DFT results

clean (010) face of orthorhombic NiSi (Pnma, shortest axis b), Cl atom (bonded to Si) of intact adsorbed SiCl2, coverage 0.89 per nm² by r2SCAN+rVV10 (remark: the thin slab distorts; the surface is metastable, as it has a lower form; at best metastable, as a reacted form is lower) => d_Cl-Si 2.06 Å, height z (z = 0 at the top heavy atom of the adsorbate-free surface) 3.4 Å